First-principles data

HfO2:Y (Pca2₁, 12.5% cation-site substitution, 3.12% of O sites vacant for charge balance) ((111) film at +2% biaxial strain, one quasi-random Hf28Y4O62 cell) was studied in r2SCAN+rVV10 (remark: not checked against measurements), where its unit-cell parameter a equals 5.272 angstrom, its cell parameter b equals 5.104 angstrom and its c-axis lattice constant equals 5.134 angstrom.